DFT results

Within WC, the C2N2Nb3Ti (11-20) surface in P-6m2, no. 187 (d_slab = 6.1 Å) is found to have a density of states within about 0.2 eV of the Fermi level of 0.560 states/eV per atom. the C54 Si2Ti (100) surface in Fddd, no. 70 (d_slab = 5.9 Å) was studied in PBEsol, where its density of states within about 0.2 eV of the Fermi level equals 0.710 states/eV per atom. The (001) surface of Sc5N4P in I4/m (9.5 Å film) was studied in PBEsol (remark: doubtful), where its density of states within about 0.2 eV of the Fermi level equals 0.023 states/eV per atom. Within PBEsol, the InSe2Ta (11-20) surface in P-6m2, no. 187 (d_slab = 5.1 Å) (remark: doubtful) is found to have a density of states within about 0.2 eV of the Fermi level of 0.640 states/eV per atom. The (100) surface of FeB-type TiSi in Pnma (9.7 Å film) was studied in r2SCAN, where its density of states within about 0.2 eV of the Fermi level equals 0.501 states/eV per atom. The (110) surface of Mo in Im-3m (8.8 Å film) was studied in PBE, where its density of states within about 0.2 eV of the Fermi level equals 0.909 states/eV per atom. A two-dimensional (2D) nanosheet of 2H-S2Ta (2-layer) was studied in PBE+D3(BJ), where its density of states within about 0.2 eV of the Fermi level equals 0.744 states/eV per atom. Ag3Mg in I4/mmm, no. 139 was studied in PBE, where its density of states within about 0.2 eV of the Fermi level equals 0.284 states/eV per atom and its mean Fermi velocity equals 12.90 10⁵ m/s. Within rVV10, the Fe2LaSi2 (101) surface in I4/mmm, no. 139 (d_slab = 15.0 Å) (remark: doubtful) is found to have a density of states within about 0.2 eV of the Fermi level of 0.934 states/eV per atom. the AlCu (11-20) surface in R-3m, no. 166 (d_slab = 8.3 Å) was studied in RPBE (remark: doubtful), where its density of states within about 0.2 eV of the Fermi level equals 0.479 states/eV per atom. the BeFeNi2 (110) surface in P4/mmm, no. 123 (d_slab = 7.2 Å) was studied in PBE, where its density of states within about 0.2 eV of the Fermi level equals 0.776 states/eV per atom, its spin polarisation near the Fermi level equals -43.99 % and its largest spin moment on one atom equals 2.969 μB. Within RPBE, the fcc Ag (111) surface (d_slab = 4.8 Å) is found to have a density of states within about 0.2 eV of the Fermi level of 0.300 states/eV per atom. Within rev-vdW-DF2, a two-dimensional (2D) nanosheet of AlSb in R-3m, no. 166 (2-layer) is found to have a density of states within about 0.2 eV of the Fermi level of 0.505 states/eV per atom. The (10-10) surface of NiAs-type PtSn in P63/mmc (7.1 Å film) was studied in optB88-vdW, where its density of states within about 0.2 eV of the Fermi level equals 0.508 states/eV per atom. Within WC, the ordered Ta0.5Nb0.5N (10-10) surface in P-3m1, no. 164 (d_slab = 7.5 Å) is found to have a density of states within about 0.2 eV of the Fermi level of 0.461 states/eV per atom. the CNTaZr (110) surface in P4/mmm, no. 123 (d_slab = 9.0 Å) was studied in PBE, where its density of states within about 0.2 eV of the Fermi level equals 0.414 states/eV per atom. the ordered NiSb0.5As0.5 (11-20) surface in P-6m2, no. 187 (d_slab = 9.4 Å) was studied in r2SCAN, where its density of states within about 0.2 eV of the Fermi level equals 0.565 states/eV per atom. Within PBEsol, the Al3NbTi2 (10-10) surface in P-3m1, no. 164 (d_slab = 15.6 Å) is found to have a density of states within about 0.2 eV of the Fermi level of 0.790 states/eV per atom. the L11 PdPt (11-20) surface (d_slab = 8.4 Å) was studied in r2SCAN, where its density of states within about 0.2 eV of the Fermi level equals 1.891 states/eV per atom. the In3Ni2 (0001) surface in P-3m1, no. 164 (d_slab = 5.4 Å) was studied in PBEsol, where its density of states within about 0.2 eV of the Fermi level equals 0.699 states/eV per atom. Within WC, B2 AuZn is found to have a density of states within about 0.2 eV of the Fermi level of 0.231 states/eV per atom and a mean Fermi velocity of 15.35 10⁵ m/s. Within PBEsol, the Ge2PdPt (010) surface in Pmn21, no. 31 (d_slab = 11.4 Å) is found to have a density of states within about 0.2 eV of the Fermi level of 0.320 states/eV per atom. Within PBE, the cubic PdSe2 (010) surface (d_slab = 12.5 Å) is found to have a density of states within about 0.2 eV of the Fermi level of 0.457 states/eV per atom. the IrMn2Pt (001) surface in C2/m, no. 12 (d_slab = 4.3 Å) was studied in revPBE (remark: not the ground state), where its density of states within about 0.2 eV of the Fermi level equals 1.121 states/eV per atom, its spin polarisation near the Fermi level equals 34.42 % and its largest spin moment on one atom equals 3.527 μB.